We ran BLYP on monoclinic ordered PbGeP0.5As1.5 in C2 (cell parameters taken from Cd2Ge2PAs3) and found that its density of states N(E) averaged over approximately EF ± 0.2 eV is 0.167 states/eV per atom.

When PbS in P21/m (at 1.5 GPa) is calculated with DD-RSH-CAM, the calculated energy band gap is 1.15 eV. When PbS (Fm-3m) at ambient pressure is measured, the band gap is 0.4 eV (298 K).